We ran HSE06 on r²SCAN+rVV10 geometries on a free-standing (112) film of 6 cation layers cut from anatase (I41/amd) TiO2 (in-plane lattice relaxed, with areas as cut, bare) (remark: not checked against measurements) and found that its surface formation energy (mean of both faces) is 0.87 J/m² and its absolute electrostatic potential energy difference between the vacuum regions on either side of the slab is 0.00 eV.
We ran DFT-PBEsol on wurtzite AlN alloyed with Y at 16.7% of the cation sites ((0001) film, +3% biaxial strain, Al$_{40}$Y$_8$N$_{48}$ SQS cell, homogeneous polarization switching via the h-BN-like structure) (remark: the same calculation in r2SCAN+rVV10 missed its lab check; real films switch at far lower fields) and found that its forward-switching intrinsic E$_c$, from the steepest gradient of the energy–polarization path is 18.7 MV/cm and its theoretical intrinsic coercivity from the steepest slope of the polarization-reversal path, backward is 18.7 MV/cm.
We ran HSE06 on r²SCAN+rVV10 geometries on a freestanding HfO$_2$ membrane with (001) faces and 2 cation layers, derived from the polar oIII polymorph (Pca2_1) (polar axis along c, uptake of 2 H$_2$O per face per 26 Å² cell, face polarity as cut) (remark: not checked against measurements) and found that its energy of the parent bulk crystal relative to the bulk monoclinic (P21/c) phase is 72.4 meV per cation.
We ran LAK on r²SCAN geometries on a Ga atom (neighbours O at 1.85, 1.89, 1.93 and 1.97 Å; nearest metal Ga at 2.87 Å; 2.0 Å from the defect) at an O vacancy (charge +1; the missing O was bonded to 3 Ga; nearest metals Ga at 1.7 Å, Ga at 2.0 Å, Ga at 2.3 Å, Ga at 3.1 Å and Ga at 3.6 Å) in amorphous-phase Ga$_2$O$_3$ (remark: a learned potential made the glass; this form is never the stable one in HSE06) and found that its s-orbital spin population in the atom's PAW sphere is 0.011 electrons, its p-orbital spin population in the atom's PAW sphere is 0.013 electrons and its l = 2 spin population in the atom's PAW augmentation sphere is 0.010 electrons.
When the gas-phase dissociative electron attachment e⁻ + tBuOH → CH3C(CH2)(CH3)OH + H⁻ (parent molecule: tert-butanol) is calculated with PBE0-D3(BJ)//ωB97X-D3(BJ) (remark: not checked against measurements), the thermodynamic threshold energy at 0 K is 3.61 eV.
We ran rev-vdW-DF2 on the reaction SiI* → I* + Si* on Si-terminated C49-TiSi2(021) (axes a < c < b) (remark: this method missed its lab check; the barrier may be too low, as DFT didn't follow the whole path) and found that its forward barrier E$_a$,fwd, referenced to the adsorbed reactant is 0.41 eV.
We ran rev-vdW-DF2 on the reaction SiFCH3* → SiCH3* + F* on Si-terminated NiSi2(111) and found that its TS Si···F distance (bond cleavage) is 1.99 Å, its absolute value of the transition-state imaginary frequency, frozen slab is 140 cm-1, its net charge on the adsorbate at the saddle point (Bader partitioning) is -0.30 e and its ZPE difference between transition state and initial state is -0.03 eV.
When the reaction GaCl3 → GaCl2* + Cl* at a full inhibitor layer of butanethiol (bound by BuSH → C4H9S* + ½ H2; 5.9 per nm²), less one molecule per cell, on pristine Mo(110) (supercell area 1.54 nm², p$_{gas}$ = 10 Pa) is calculated with transition-state theory on rev-vdW-DF2//r²SCAN+rVV10 (remark: not checked against measurements; from a constrained structure, not a true saddle; other bonds change too; the inhibitors move aside, over an unknown barrier; the top may be a constrained point on the way into the layer; with estimated vibrations), the log10(net TOF / s⁻¹) at 150 °C, without competing reactions is 4.3, the log10(net TOF / s⁻¹) at 250 °C, without competing reactions is 4.2 and the log10(net TOF / s⁻¹) at 350 °C, without competing reactions is 4.1.
We ran transition-state theory on rev-vdW-DF2//r²SCAN+rVV10 on the reaction C2H2(g) → C2H2* (addition to dangling bonds; one C atom bonds to each site) at the two atoms of one dimer (bare Si and bare Si) on clean Si(001)-2×1 (2.36 nm² cell) (remark: r2SCAN+rVV10 missed its lab check on barriers; a barrierless path may exist) and found that its log₁₀ of the first-order rate constant for reaction from the adsorbed state, in s⁻¹, at 400 °C is 12.0, its log₁₀ of the first-order rate constant for reaction from the adsorbed state, in s⁻¹, at 600 °C is 12.1, its log₁₀ of the first-order rate constant for reaction from the adsorbed state, in s⁻¹, at 800 °C is 12.1 and its log₁₀ of the first-order rate constant for reaction from the adsorbed state, in s⁻¹, at 1000 °C is 12.1.
We ran ωB97M-V/SMD//B3LYP-D4 on the third transition state in the aqueous cleavage of the Si-Sb bond of SiH2(OH)-SbH2 (a cluster model of antimony-doped silicon) by OH⁻ (3 further explicit waters, etchant at 1 mol/L, associative path; at this point: H transfer) and found that its IAO atomic charge at the Si centre is 1.34 e and its IAO charge q(Sb) of the leaving atom is -0.15 e.
When CHCCHCHC* → CCHCHC* + CH* on Al-terminated γ-TiAl(110) is calculated with RPBE//rev-vdW-DF2, the forward barrier E$_a$,fwd, referenced to the adsorbed reactant is 0.50 eV.
We ran RPBE//rev-vdW-DF2 on the dissociation of adsorbed Hf(NH)Br into adsorbed HfNBr and H on the Hf/N-terminated HfN(100) surface (remark: the program warned about an electronic state; the barrier may be too low, as DFT didn't follow the whole path) and found that its forward barrier E$_a$,fwd, referenced to the adsorbed reactant is 1.13 eV.
When ScRe2O6 (space group P21/c) (r2SCAN structure, axes b < c < a) is calculated with LAK, the ρ×λ figure of merit (constant mean free path, from the isotropic average of the conductivity tensor) is 27.3 ×10⁻¹⁶ Ω m².
We ran rev-vdW-DF2//r²SCAN+rVV10 on the etch step (*Si)SiCl3 + Cl(g) → *Si• + SiCl4(g) (Cl• breaking the last Si-Si back bond; once the site has reacted with 2 Cl2) on (100)-(2×1) Si$_{0.5}$Ge$_{0.5}$ with one Cl on each dimer atom (surface unit cell of 1.22 nm²) (remark: not checked against measurements; includes the strain of a crowded layer; one random arrangement of the alloy; other bonds change too) and found that its product desorption energy is 0.30 eV.
We ran scalar-relativistic Hartree-Fock on an isolated system of one neutral titanium atom and one neutral tin atom (lowest electronic state found, relative to the separated-atom limit) (remark: not checked against measurements) and found that its interaction potential at an internuclear distance of 2 Å is 4.227 eV, its interaction potential at an internuclear distance of 2.2 Å is 1.488 eV and its interaction potential at an internuclear distance of 2.4 Å is 0.093 eV.
When an isolated system of one neutral cobalt atom and one neutral copper atom (b = 0 trajectory on the lowest electronic state found, as a function of relative translational energy) is calculated with scalar-relativistic MP2 (remark: not checked against measurements; less sure, as one determinant describes the pair poorly), the minimum approach distance at an energy of 10 eV is 1.424 Å, the minimum approach distance at an energy of 100 eV is 0.955 Å and the minimum approach distance at an energy of 300 eV is 0.736 Å.
We ran LAK on r²SCAN geometries on an O atom (bonded to 1 In and 2 Ga; 2.89 Å from the defect) at interstitial H (charge +1; as a hydroxyl; nearest metals In at 2.7 Å, Ga at 2.7 Å, In at 2.7 Å, Ga at 2.8 Å and In at 2.9 Å) in amorphous indium-gallium oxide (1:1 In:Ga) (remark: such values missed their lab check; a learned potential made the glass; includes a lasting rearrangement of the glass) and found that its ¹⁷O quadrupolar coupling constant C_Q is 2.90 MHz.
We ran r²SCAN + T-matrix and Boltzmann transport on F$_\text{i}$ in cubic InP (space group F$\bar{4}$3m, #216) (defect charge -1, carrier-phonon scattering not included) (remark: this method missed its lab check on dopants that give free carriers; the defect's scattering is probably a little low) and found that its defect concentration n$_d$ that lowers κ$_L$ by 10% at 300 K is 9.1e+18 per cm³ and its defect concentration n$_d$ that lowers κ$_L$ by 50% at 300 K is 1.3e+20 per cm³.
We ran TASK on r²SCAN geometries on 4H-SiC (P63mc) with Sb on 0.781% of the Si sites (3.8×10²⁰ cm⁻³) (periodic array of neutral dopants, site beside 4 C (hexagonal), at the undoped r2SCAN lattice, site symmetry 3m, no spin-orbit coupling) (remark: not checked against measurements; another form is close in energy, and other methods may prefer it) and found that its E$_F$ − E$_C$ is 0.242 eV.
When a shorted capacitor of polar (Pca21) HfO2 (001) between N-ended WN(0001) electrodes (8 cation planes thick, NiAs-type WN strained to fit the film, abrupt single-domain model, polarization counted from cubic fluorite) is calculated with r²SCAN+rVV10 (remark: not checked against measurements), the lower principal misfit strain in the electrode fitted to the film (+ tensile, − compressive) is 6.4 % and the maximum principal strain of the electrode matched to the film (tensile positive) is 6.7 %.
When amorphous indium gallium zinc oxide (In:Ga:Zn = 1:2:1 in atomic ratio) with interstitial hydrogen (H attached to In at a distance of 1.75 Å, q = -1, no O closer to H than the one at 2.51 Å) is calculated with DFT-r2SCAN (remark: a learned potential made the glass; this method's wavenumbers just missed their lab check), the highest harmonic vibrational frequency of H is 1719 cm-1 and the Q$_B$(H) is -0.41 e.
When the reaction SiH2* → SiH* + H* (decomposition of an adsorbed fragment; the group's H moves to a surface Ge atom that is two bonds from its site) bridging the two atoms of one dimer (Ge and Ge) on otherwise clean Ge (001)-2×1 surface with −1.5% in-plane lattice strain (surface cell area 2.48 nm²) is calculated with transition-state theory on RPBE//r²SCAN+rVV10 (remark: r2SCAN+rVV10 missed its lab check on barriers), the log10[k(300 °C)/s⁻¹] is 2.5, the log10[k(400 °C)/s⁻¹] is 4.0 and the log10[k(500 °C)/s⁻¹] is 5.2.
When gaseous LaEtCl2 (name: dichloro(ethyl)lanthanum) is calculated with r²SCAN-D4//ωB97X-D3(BJ) (remark: not checked against measurements), the VIE is 8.35 eV, the AIE is 7.38 eV, the vertical electron affinity is 0.87 eV, the adiabatic electron affinity E$_{ea}$ is 1.02 eV and the VDE of the anion is 1.21 eV.
When MoO2Cl2 adsorbed on a full inhibitor layer of butylphosphonic acid (bound by BuPO3H2 → PC4H10O3* + ½ H2; 5.7 per nm²), less one molecule per cell, on pristine Ru(0001) (supercell area 1.57 nm², p$_{gas}$ = 10 Pa) is calculated with transition-state theory on rev-vdW-DF2//r²SCAN+rVV10 (remark: not checked against measurements; the reference layer relaxed to a lower form; with estimated vibrations), the lg θ$_{eq}$ for molecular adsorption at 400 °C, with no reactions considered is -0.1.